First-principles data

compound, space group, case, functional, remark, γ_surf [J/m2]
(10-10)-oriented Al3AuLa3Si2 surface, "P-62m, no. 189", 12.5-Å-thick slab, HSE06, doubtful: it includes the strain energy of another functional's geometry, 0.94
(100)-oriented AgLaSrSe3 surface, "P21/m, no. 11", 15.3-Å-thick slab, mBEEF, doubtful: it includes the strain energy of another functional's geometry, 0.55
(010)-oriented Ag3SeF2 surface, "Immm, no. 71", 5.2-Å-thick slab, r2SCAN+SOC, -, 0.36
AlZrTaO6, P42nm, "(100) surface, 4.7 Å film", HSE06, -, 1.12
KAgF3, Pnma, "(100) surface, 6.2 Å film", AM05, doubtful: it includes the strain energy of another functional's geometry, 0.22
(100)-oriented Zn2CuMgSe4 surface, "I-42m, no. 121", 14.0-Å-thick slab, PET-OMat-S (machine-learned potential), -, 0.40
(0001)-oriented Mo3V2Nb4 surface, "P-3m1, no. 164", 16.3-Å-thick slab, MS-B86bl, doubtful: it includes the strain energy of another functional's geometry, 3.02
(100)-oriented ordered In0.25Ga0.25Al0.5P surface, "I-42m, no. 121", 5.6-Å-thick slab, r²SCAN, -, 1.09
(100)-oriented ordered ZnS0.8Te0.2 surface, "I-4, no. 82", 17.4-Å-thick slab, r2SCAN+D3(BJ), -, 1.12
Zr4PtGa, I422, "(100) surface, 6.7 Å film", GGA-PBEsol, -, 1.98
(010)-oriented Ga4InNAs4 surface, "Cm, no. 8", 5.9-Å-thick slab, HISS+SOC, doubtful: it includes the strain energy of another functional's geometry, 0.64
(101)-oriented Sc4Mg5 surface, "I4/mmm, no. 139", 8.4-Å-thick slab, r²SCAN, -, 1.26
(110)-oriented Pd3NbMg2 surface, "P4/mmm, no. 123", 4.1-Å-thick slab, LDA, doubtful: it includes the strain energy of another functional's geometry, 1.79
(001)-oriented Bi4Pt2Rh surface, "C2/m, no. 12", 6.1-Å-thick slab, GGA-PBEsol, -, 0.94
(110)-oriented Pt8Mg surface, "I4/mmm, no. 139", 17.6-Å-thick slab, rev-vdW-DF2, doubtful: it includes the strain energy of another functional's geometry, 2.23
Nb2NiAs, P21/m, "(010) surface, 3.6 Å film", r²SCAN, -, 2.18